Computed values

Q: What does r2SCAN give for Ca2Ni3PdGe4 in P-4m2?
A: The G is 39.3 GPa, the modulus of elasticity in tension is 105 GPa, the Poisson ratio is 0.33, the theoretical density is 6.51 g cm⁻³, the bulk modulus B is 103 GPa and the AU is 0.92.

Q: What does r2SCAN give for Ga₃AuLa in I4mm, tetragonal?
A: The imaginary part of the interband dielectric function at 0.5 eV is 35, the imaginary part of the interband dielectric function at 0.75 eV is 71, the imaginary part of the interband dielectric function at 1 eV is 36, the imaginary part of the interband dielectric function at 1.25 eV is 35, the imaginary part of the interband dielectric function at 1.5 eV is 32 and the imaginary part of the interband dielectric function at 2 eV is 25.

Task: estimate the r2SCAN result for GaOF in Fddd, orthorhombic.
Answer: energy separation ΔE to the next valence band 0.20 eV

Q: What does r2SCAN give for In₈PdSc₂ in P4/mmm, tetragonal?
A: The plasma energy ħω_p is 4.83 eV, the √⟨v_F²⟩ is 7.09 ×10⁵ m/s, the product of resistivity and mean free path is 15.9 ×10⁻¹⁶ Ω m², the ωp,min is 3.43 eV, the highest plasma frequency ωp in any direction is 5.39 eV and the product of resistivity and electron mean free path along the most favourable axis is 13.1 ×10⁻¹⁶ Ω m².